Calculated properties

Task: estimate the r2SCAN result for ScTi2InN (scandium titanium indium nitride) [P4/mmm].
Answer: plasma frequency 2.47 eV, rms Fermi velocity 2.64 ×10⁵ m/s, resistivity times mean free path 23.1 ×10⁻¹⁶ Ω m², lowest plasma frequency 2.39 eV, highest plasma frequency 2.50 eV and resistivity times mean free path along best axis 22.9 ×10⁻¹⁶ Ω m²